Calculated properties

r2SCAN and r2SCAN+rVV10 gives InAlP2S8 in P222 a wavenumber of the highest-lying longitudinal polar phonon of 599 cm-1.

r²SCAN predicts that CdAu2F8 in P4/mcc has a wavenumber of the highest-lying longitudinal polar phonon of 632 cm-1.